| Formula | Case | Method | Remark | Result |
|---|---|---|---|---|
| amorphous In-Ga oxide (In:Ga = 1:2) | mean spectrum of 8 random O atoms, defect-free, quenched sample 4, 1 eV broadening, energy scale calibrated to ZnO's measured peak | LAK with a full core hole on r2SCAN geometries | not checked against measurements; a learned potential made the glass | height of the only peak in the O K-edge absorption cross-section 1.01 Mb |
| amorphous In-Ga-Zn oxide (In:Ga:Zn = 5:1:6) | O atom (neighbours Ga at 1.90 Å (which has 4 O), Zn at 2.01 Å (4 O), In at 2.08 Å (5 O), Zn at 2.18 Å (5 O)), defect-free, quenched sample 5, 1 eV broadening, energy scale calibrated to ZnO's measured peak | r2SCAN with half a core hole | not checked against measurements; a learned potential made the glass | peak absorption cross section at the oxygen K edge (1st peak out of 2) 1.23 Mb; O K-edge absorption cross section at the 2nd of 2 peaks 0.75 Mb |